{"formula": "amorphous As2Se3", "case": "reaction Se-Se + HCl → Se-Cl + H-Se of one molecule with one Se-Se bond, at one 2.36 Å bond picked for a low transition state, with the attacked Se bonded to 1 Se and 1 As, and the leaving Se to 1 Se and 1 As at an angle of 99° to the bond", "xc": "r2SCAN+rVV10", "remark": "this method missed its lab check on reaction energies; a learned potential made the glass", "reaction energy (from the free gas and the empty glass, negative if favourable) [eV]": 0.52}
{"formula": "a-HfO₂ (6.7 F/nm²)", "case": "surface F atom (bonded to 2 Hf, and to Hf of the adsorbate; 2.0 Å below the adsorbate-free surface's top heavy atom) beside intact adsorbed Hf(NMe2)4, coverage 0.84 per nm²", "xc": "r2SCAN ΔSCF on r2SCAN+rVV10 geometries", "remark": "its lab check passed, but had no case like this; one small patch, and a learned potential made the glass; the surface is metastable, as it has a lower form", "core-level F 1s binding energy (from the vacuum level of the adsorbate-free surface, calibrated to one measured line) [eV]": 691.22}
{"formula": "O diffusion along the Σ13 (320)[001] symmetric tilt grain boundary in fcc Cu", "xc": "RPBE", "remark": "the same calculation in r2SCAN missed its lab check", "segregation energy from its most stable site in bulk Cu (negative if bound) [eV]": -0.95}
{"formula": "AA-stacked parallel bilayer of GaS (AbbA AbbA)", "case": "under a vertical pressure of 1 GPa, sites lettered from the bottom, anions in capitals", "xc": "LDA", "remark": "not checked against measurements", "energy (enthalpy) relative to AbbA BccB stacking [meV per unit cell]": 97.07, "interlayer spacing between the facing atomic planes [Å]": 3.511}
{"formula": "beta-SiC", "case": "substitutional W on the Si site (WSi), 3C polytype, charge +1, spin 1/2, about D2d symmetry, nucleus: W with 4 C at 1.99 Å, part of the defect and with the most spin", "xc": "r2SCAN on HSE06 geometries", "net spin on the atom (in its Voronoi cell) [electrons]": 0.689}
{"formula": "gas-phase reaction Co(MeCp)2 → Co(MeCp) + MeCp", "xc": "a collision-limit estimate on CCSD(T)//PBE0-D3(BJ)", "remark": "not checked against measurements; a ground state's spin is unsure; a large T1 diagnostic; the program warned about an electronic state", "log10 of an upper bound on the high-pressure rate constant in s⁻¹ (200 °C)": -25.7, "log10 of an upper bound on the high-pressure rate constant in s⁻¹ (300 °C)": -17.6, "log10 of an upper bound on the high-pressure rate constant in s⁻¹ (400 °C)": -11.9}
{"formula": "wurtzite ZnO", "sg": "P63mc", "case": "Ag on Zn's site next to N on O's site, charge +3, spin 1/2, about Cs symmetry, nucleus: Zn with 3 O at 1.89 to 1.93 Å, 2.82 Å from the atom with the most spin, mean of 2 alike", "xc": "HSE06", "remark": "the isotropic part lacks core polarization", "principal ⁶⁷Zn hyperfine value (smallest in size) [MHz]": 1.48, "principal ⁶⁷Zn hyperfine value (middle in size) [MHz]": 2.20, "principal ⁶⁷Zn hyperfine value (largest in size) [MHz]": 5.07}
{"formula": "zinc blende GaAs", "sg": "F4̄3m", "case": "substitutional Si on the Ga site neighboring an As vacancy defect (SiGa–VAs), charge 0, Cs symmetry, local vibrational mode: the 3rd highest of 3", "xc": "r2SCAN", "remark": "may lie within the host's longitudinal optical band", "share of the mode's kinetic energy (on the defect's Si)": 0.47, "share of the mode's kinetic energy (on an As 2.47 Å from the defect's Si)": 0.17, "share of the mode's kinetic energy (on an As 2.44 Å from the defect's Si, the higher in share of 2 such)": 0.07, "share of the mode's kinetic energy (on an As 2.44 Å from the defect's Si, the lower in share of 2 such)": 0.07, "angle of the motion from a ⟨110⟩ direction (for the defect's Si) [degrees]": 15}